Computed values

With r²SCAN ΔSCF on r²SCAN+rVV10 geometries, we obtain for an I atom (bonded to In; accepting an H bond from O; one of 3 alike) of intact adsorbed InI3 on α-cristobalite SiO<sub>2</sub> (101) with silanol number α<sub>OH</sub> = 4.9 nm⁻² (single silanols) (adsorption density 0.61 nm⁻²) (remark: not checked against measurements) an I 3d5/2 XPS chemical shift referenced to the I atom bonded to In in the free InI<sub>3</sub> molecule of -0.82 eV, a ΔBE_initial(I 3d5/2) vs. I bonded to In in InI<sub>3</sub>(g) of -0.33 eV and an I 3d5/2 BE shift due to final-state effects, referenced to I bound to In in InI<sub>3</sub> vapor of -0.49 eV.
Calculations on an I atom (bonded to Ti of the surface) of reacted SiI4 (split into I3Si (on Ti) and I (on Ti)) on clean (100) surface of TiN (adsorption density 0.86 nm⁻²) with RPBE ΔSCF on r²SCAN+rVV10 geometries (remark: not checked against measurements; other products may be lower) yield an I 3d5/2 BE shift (after adding the work function of the surface without adsorbates, reference: I attached to Si in SiI<sub>4</sub> vapor) of -4.83 eV.
Calculations on an I atom (in I3Ti; bonded to Ti) of reacted TiI4 (split into I3Ti (on O and Zr) and I (on Zr)) on bare m-ZrO<sub>2</sub>(-111) surface (adsorption density 0.75 nm⁻²) with HSE06 ΔSCF on r²SCAN+rVV10 geometries (remark: not checked against measurements; other products may be lower) yield a core-level I 3d5/2 binding-energy shift (relative to I bonded to Ti in gaseous titanium tetraiodide) of -2.20 eV.
With RPBE ΔSCF on r²SCAN+rVV10 geometries, we obtain for an I atom (in I3Ti; bonded to Ti, and to Rh of the surface) of reacted TiI4 (split into I3Ti (on Rh) and I (on Rh)) on adsorbate-free Rh(111) (adsorption density 1.01 nm⁻²) (remark: not checked against measurements; other products may be lower) a core-level I 3d5/2 binding-energy shift (relative to I bonded to Ti in gaseous titanium tetraiodide, after adding the adsorbate-free surface's work function) of -1.57 eV.
Calculations on an I atom (bonded to C, and to 2 Co of the surface) of intact adsorbed EtI on bare Co(0001) (coverage 1.19 per nm²) with PBEsol ΔSCF on r²SCAN+rVV10 geometries (remark: not checked against measurements; at best metastable, as a reacted form is lower) yield a core-level I 3d5/2 binding-energy shift (relative to I bonded to C in gaseous EtI, after adding the adsorbate-free surface's work function) of -0.76 eV.
With PBEsol ΔSCF on r²SCAN+rVV10 geometries, we obtain for an I atom (bonded to Si; one of 2 alike) of intact adsorbed SiI4 on hydroxylated monoclinic HfO2(-111), with 2.3 terminal OH and 2.3 bridging OH per nm² (coverage 0.76 per nm²) (remark: not checked against measurements; partly dissociated, with a bond stretched by over 18%; at best metastable, as a reacted form is lower) an I 3d5/2 XPS chemical shift referenced to the I atom bonded to Si in the free SiI<sub>4</sub> molecule of -1.62 eV.